Calculated properties

According to HSE06-D3(BJ)//r²SCAN+rVV10 with a ωB97M-V cluster correction, the etch step (*Ge)(*GeH)2Ge• + PF5(g) → (*Ge)(*GeH)2GeF + PF4(g) (the dangling bond taking F from PF5) on Ge(110):H (1 H per top Ge) (lateral cell size: 1.36 nm²) (remark: r2SCAN+rVV10 missed its lab check on barriers; semilocal DFT tends to lower or remove radicals' barriers) has a transition-state energy relative to the separated reactants of 0.72 eV and a reverse activation energy relative to the adsorbed products of 0.32 eV.

According to r²SCAN on r²SCAN+rVV10 geometries, the reaction Si-O + HBr → Si-Br + H-O of one molecule with one Si-O bond in amorphous-phase MgSiO3 (one site chosen for a low-lying TS, bond length 1.64 Å, attacked Si neighbors: 4 O, leaving O neighbors: 1 Si + 2 Mg, angles to the bond: 116°, 134°) (remark: barely checked against measurements; a learned potential made the glass; other bonds change too; probably about 0.2 eV too low, to judge by coupled cluster on molecules; the search is unsure in glasses with a metal; the highest of 2 saddles; a higher saddle may lie on the way) has a TS energy (relative to the isolated molecule and bare glass) of 1.46 eV.

According to r²SCAN+rVV10, the reaction Si-C + HCl → Si-Cl + H-C of one molecule with one Si-C bond in hydrogenated amorphous SiCN with 21 atomic percent hydrogen (simulated as Si46N32C26H28) (at one 1.96 Å bond picked for a low transition state and as typical, with the attacked Si bonded to 2 N and 2 C, and the leaving C to 1 H and 3 Si at angles of 106°, 114° and 120° to the bond) (remark: barely checked against measurements; the glass is a bond-switching model; this glass's gap and easiest reactions may be those of defects; probably about 0.2 eV too low, to judge by coupled cluster on molecules) has a TS energy (relative to the isolated molecule and bare glass) of 0.44 eV and an E_a (from the molecule's lowest state next to the bond) of 1.01 eV.

At the r²SCAN on r²SCAN+rVV10 geometries level, the reaction Ge-Se + HCl → Ge-Cl + H-Se of one molecule with one Ge-Se bond in amorphous GeSe2 (mean over 3 typical bonds) (remark: barely checked against measurements; a learned potential made the glass; probably about 0.2 eV too low, to judge by coupled cluster on molecules) shows a TS energy (relative to the isolated molecule and bare glass) of 1.28 eV and an E_a (from the molecule's lowest state next to the bond) of 0.91 eV.

At the ωB97M-V//r²SCAN+rVV10 level, the reaction O-H* + WF6 → O-WF5* + HF (first ligand exchange) on hydroxyl-terminated hexagonal La2O3(0001) with a surface OH density of 10.0 nm⁻² (1.20 nm² simulation cell) (remark: r2SCAN+rVV10 missed its lab check on barriers; a higher saddle may lie on the way; other bonds change too) shows a transition-state energy relative to the separated reactants of -2.17 eV and a reverse activation energy from the adsorbed products of 0.86 eV.

According to r²SCAN on r²SCAN+rVV10 geometries, the reaction Ta-O + H2S → Ta-SH + H-O of one molecule with one Ta-O bond in amorphous-phase Ta2O5 (2 typical bonds, averaged) (remark: barely checked against measurements; a learned potential made the glass; probably about 0.2 eV too low, to judge by coupled cluster on molecules; the search is unsure in glasses with a metal; many such bonds gave no path; the molecule may have easier ways to react; at some sites the attacked bond doesn't fully break) has a TS energy (relative to the isolated molecule and bare glass) of 2.80 eV.

According to rev-vdW-DF2 on r²SCAN+rVV10 geometries, the reaction Y-O + NH3 → Y-NH2 + H-O of one molecule with one Y-O bond in amorphous-phase Y2Si2O7 (3 typical bonds, averaged) (remark: barely checked against measurements; a learned potential made the glass; probably about 0.2 eV too low, to judge by coupled cluster on molecules; the search is unsure in glasses with a metal; at some sites the attacked bond doesn't fully break) has a TS energy (relative to the isolated molecule and bare glass) of 2.56 eV.

At the HSE06-D3(BJ)//r²SCAN+rVV10 with a CCSD(T) cluster correction level, the etch step (*O)2SiF2 + HCl(g) + NH3(g) → (*O)SiClF2 + *OH + NH3(g) (HCl breaking the Si-O back bond, with NH3 as the proton's relay) on α-quartz SiO2(0001) surface with 9.7 geminal OH groups per nm² (lateral cell size: 1.44 nm²) (remark: r2SCAN+rVV10 missed its lab check on barriers; a higher saddle may lie on the way; the saddle covers only a later part of the step) shows a transition-state energy relative to the separated reactants of 0.57 eV.

According to rev-vdW-DF2 on r²SCAN+rVV10 geometries, the reaction B-O + H2 → B-H + H-O of one molecule with one B-O bond in borosilicate glass with an atomic ratio B:Si = 4:15 (modeled as Si30B8O72) (single representative site, bond length 1.36 Å, bond angle 149° at the leaving O, nearest neighbors 3 O for the attacked B and 1 B and 1 Si for the leaving O) (remark: barely checked against measurements; the glass is a bond-switching model; probably about 0.2 eV too low, to judge by coupled cluster on molecules) has a TS energy (relative to the isolated molecule and bare glass) of 1.97 eV and an E_a (from the molecule's lowest state next to the bond) of 2.06 eV.

At the r²SCAN on r²SCAN+rVV10 geometries level, the reaction Ga-O + H2 → Ga-H + H-O of one molecule with one Ga-O bond in amorphous Ga2O3 (at one 1.78 Å bond picked for a low transition state and for a low product, with the attacked Ga bonded to 4 O, and the leaving O to 2 Ga at an angle of 140° to the bond) (remark: barely checked against measurements; a learned potential made the glass; probably about 0.2 eV too low, to judge by coupled cluster on molecules; the search is unsure in glasses with a metal; reducing the cations instead may be far more favourable; the attacked bond doesn't fully break) shows a TS energy (relative to the isolated molecule and bare glass) of 0.70 eV and an E_a (from the molecule's lowest state next to the bond) of 0.35 eV.

According to r²SCAN+rVV10, the reaction Si-C + HCl → Si-Cl + H-C of one molecule with one Si-C bond in amorphous SiOCN containing 11 atomic percent hydrogen (modeled as Si40O40N18C10H14) (at one Si–C bond, 2.03 Å long, picked to give a low transition state, the attacked Si bound to 1 O, 1 N and 2 C and the leaving C bound to 4 Si at 99°, 115° and 116° to the bond) (remark: barely checked against measurements; the glass is a bond-switching model; probably about 0.2 eV too low, to judge by coupled cluster on molecules; the highest of 2 saddles) has a TS energy (relative to the isolated molecule and bare glass) of 0.86 eV and an E_a (from the molecule's lowest state next to the bond) of 1.41 eV.

At the PBE0-D3(BJ) on r²SCAN+rVV10 geometries level, the reaction Si-O + HBr → Si-Br + H-O of one molecule with one Si-O bond in amorphous SiO2 network averaging 1/6 OH group per Si atom (model stoichiometry Si36O75H6) (one site picked for a low-lying product, d(Si–O) = 1.61 Å, ∠Si–O–Si = 141°, attacked Si bound to 4 O, leaving O to 2 Si) (remark: barely checked against measurements; the glass is a bond-switching model; probably about 0.2 eV too low, to judge by coupled cluster on molecules) shows a TS energy (relative to the isolated molecule and bare glass) of 1.04 eV and an E_a (from the molecule's lowest state next to the bond) of 1.21 eV.